Relaxed structures from a DFT study of the gas-phase abstraction SiH(N(CH3)2)3 + O → SiH(N(CH2)(CH3))(N(CH3)2)2 + OH

They can include metastable forms and fragments. Learned potentials proposed many of the starting structures.

The products' complex (6 C, 19 H, 3 N, 1 O and 1 Si atoms, triplet), relaxed in ωB97X-D3(BJ):
30
pbc="F F F"
C -0.513 -2.135 -0.393
H 0.171 -1.752 -1.166
H -1.293 -2.731 -0.902
H 0.06 -2.814 0.267
N -1.1 -1.036 0.352
C -2.033 -1.454 1.383
H -2.43 -0.578 1.917
H -2.889 -1.997 0.94
H -1.552 -2.117 2.125
Si -0.467 0.543 0.251
H -1.286 1.374 1.17
N 1.173 0.755 0.845
C 1.385 1.022 2.185
H 0.57 1.513 2.724
H 2.413 1.235 2.498
H 1.208 -0.915 2.711
C 2.313 0.231 0.102
H 2.04 0.096 -0.953
H 2.639 -0.742 0.509
H 3.162 0.934 0.155
N -0.404 1.013 -1.394
C 0.353 2.17 -1.836
H 1.038 2.508 -1.046
H -0.311 3.017 -2.096
H 0.955 1.932 -2.733
C -1.37 0.553 -2.373
H -1.945 -0.294 -1.974
H -0.865 0.221 -3.3
H -2.085 1.352 -2.652
O 1.063 -1.903 2.682
